compound & space group & method & result \\
\hline
Sr-Ca-Zn compound SrCa$_2$Zn$_4$ & Immm & r²SCAN & average atomic basin volume of strontium from Bader analysis 20.3 Å³; average atomic basin volume of calcium from Bader analysis 17.2 Å³; average atomic basin volume of zinc from Bader analysis 31.4 Å³ \\
Sc-Ru-Pt-Ga compound Sc$_3$RuPt$_2$Ga$_3$ & P$\bar{6}$2m & r²SCAN & average atomic basin volume of scandium from Bader analysis 10.5 Å³; average atomic basin volume of ruthenium from Bader analysis 20.8 Å³; average atomic basin volume of platinum from Bader analysis 25.3 Å³; average atomic basin volume of gallium from Bader analysis 16.4 Å³ \\
C$_2$H$_7$CeO$_8$S & P$\bar{1}$ & r²SCAN+rVV10 & average atomic basin volume of cerium from Bader analysis 16.9 Å³; average atomic basin volume of hydrogen from Bader analysis 3.3 Å³; average atomic basin volume of carbon from Bader analysis 7.6 Å³; average atomic basin volume of oxygen from Bader analysis 15.3 Å³; average atomic basin volume of sulfur from Bader analysis 3.5 Å³ \\
C$_6$H$_{10}$O & P2$_1$2$_1$2$_1$ & r²SCAN+rVV10 & average atomic basin volume of carbon from Bader analysis 8.2 Å³; average atomic basin volume of hydrogen from Bader analysis 6.5 Å³; average atomic basin volume of oxygen from Bader analysis 17.9 Å³ \\
potassium samarium erbium sulfide (K$_3$Sm$_2$ErS$_6$) & C2/m & r²SCAN+rVV10 & average atomic basin volume of potassium from Bader analysis 20.7 Å³; average atomic basin volume of samarium from Bader analysis 17.8 Å³; average atomic basin volume of erbium from Bader analysis 15.0 Å³; average atomic basin volume of sulfur from Bader analysis 33.3 Å³ \\
Rh-Pt-Cu compound Rh$_2$Pt$_5$Cu$_2$ & C2/m & r²SCAN & average atomic basin volume of rhodium from Bader analysis 13.8 Å³; average atomic basin volume of platinum from Bader analysis 16.0 Å³; average atomic basin volume of copper from Bader analysis 10.2 Å³ \\
NbGa2Al & I-4m2 & r²SCAN & average atomic basin volume of niobium from Bader analysis 16.9 Å³; average atomic basin volume of gallium from Bader analysis 17.3 Å³; average atomic basin volume of aluminum from Bader analysis 11.1 Å³ \\
strontium ruthenium oxide (SrRuO$_3$) & Cmmm & r²SCAN & average atomic basin volume of strontium from Bader analysis 15.6 Å³; average atomic basin volume of ruthenium from Bader analysis 10.2 Å³; average atomic basin volume of oxygen from Bader analysis 11.5 Å³ \\